Computed values

NbWMoReS8 (No. 25) was studied in LDA (remark: doubtful: it includes the strain energy of another functional's geometry), where its mixing enthalpy with respect to Pmm2 W2MoReS8 and Pmm2 Nb2MoReS8 equals -13.64 meV atom⁻¹.